DFT results

Task: estimate the rev-vdW-DF2 result for monoclinic N2 O1 Se3 [No. 9] (remark: doubtful).
Answer: harmonic mean of the directional hole effective masses 2.275 m_e

Q: What does PBEsol give for trigonal F6 Mn2 Pb1 [No. 162] (spin-polarized, FM)?
A: The magnetic moment per atom is 1.11 Bohr magnetons per atom.